First-principles data

r²SCAN predicts that Al2Ta (Cmcm) has a states at Fermi level with spin-orbit coupling of 0.28 per eV per atom and a cohesive energy with spin-orbit coupling of 5.19 eV/atom. r²SCAN gives InV5 (Cmmm) a states at the Fermi level per eV per atom of its element (V 3d) of 0.64, a states at the Fermi level per eV per atom of its element (In 5s) of 0.011 and a states at the Fermi level per eV per atom of its element (In 5p) of 0.099. r²SCAN gives AgCuIrO4 (Imma) a log moment slope with log volume of 1.28 and a hydrostatic bulk modulus of 122 GPa. r²SCAN predicts that Zn2Ir5SiB2 (P4/mbm) has a volume of 12.4 Å³ per atom. r²SCAN+rVV10 gives C30H18N6O4S12 (P-1) an electrons per atom (filled shells, C 2p) of 2.4, a band centre from the valence band top (filled shells, C 2p) of -6.53 eV, an electrons per atom (filled shells, H 1s) of 0.5, a band centre from the valence band top (filled shells, H 1s) of -7.62 eV, an electrons per atom (filled shells, O 2p) of 4.6 and a band centre from the valence band top (filled shells, O 2p) of -5.15 eV. r²SCAN gives Al6Cd4PoO12 (I-43m) a field gradient Vzz (Cd) of 0.78 ×10²¹ V/m², a field gradient's asymmetry (Cd) of 0.00, a field gradient Vzz (Al) of 0.61 ×10²¹ V/m², a field gradient's asymmetry (Al) of 0.00, a quadrupole coupling size (Al) of 2.16 MHz and a highest NQR line (Al) of 0.647 MHz. r²SCAN gives K2RbAsO4 (I-42m) a mean Bader basin volume (Rb) of 27.9 Å³, a mean Bader basin volume (K) of 20.5 Å³, a mean Bader basin volume (As) of 8.3 Å³ and a mean Bader basin volume (O) of 19.2 Å³. r²SCAN+rVV10 predicts that C8H6ClN3O (P-1) has a field gradient Vzz (O) of 11.9 ×10²¹ V/m², a field gradient's asymmetry (O) of 0.97, a quadrupole coupling size (O) of 7.39 MHz, a highest NQR line (O) of 1.96 MHz, a field gradient Vzz (Cl) of 34.3 ×10²¹ V/m² and a field gradient's asymmetry (Cl) of 0.10.